| formula | symmetry | functional | result |
|---|---|---|---|
| panichiite (ammonium hexachlorostannate(IV)) | - | r²SCAN+rVV10 | zz component of the N electric-field-gradient tensor in its principal axis system 0.00 ×10²¹ V/m²; zz component of the H electric-field-gradient tensor in its principal axis system 3.11 ×10²¹ V/m²; η of the EFG at H 0.00; H quadrupolar coupling magnitude 0.215 MHz; frequency of the uppermost H NQR line 0.161 MHz; zz component of the Sn electric-field-gradient tensor in its principal axis system 0.00 ×10²¹ V/m² |
| CaAuIn | Pnma | r2SCAN | stiffness coefficient c44 42.7 GPa; stiffness coefficient c55 16.4 GPa; stiffness coefficient c66 21.4 GPa |
| RbHgScF₆ | #149 | r2SCAN | enthalpy of formation -3.08 eV per atom |
| InCl₅ | #10 | r²SCAN+rVV10 shifted to the HSE06 gap | refractive index at 589 nm in a direction 18° from the a axis 1.79; n_b(589 nm) 1.79; principal index of refraction at λ = 589 nm with vibration direction 14° from c 1.96 |